Simulation summary

When the dissociation of adsorbed hfac into CF3C(O)CC(CF3)O* and H* on Rh(211) (hfac: hexafluoroacetylacetonate) is calculated with rev-vdW-DF2 (remark: this method missed its lab check), the Ea from the adsorbed reactant is 0.95 eV.
We ran RPBE//rev-vdW-DF2 on the reaction Ru(C2H5)Cl(CO)3* → RuCl(CO)3* + C2H5* on Ru(0001) (remark: a ligand is bound by another atom than usual; only an estimate, as no saddle converged) and found that its Ea from the adsorbed reactant is 1.45 eV.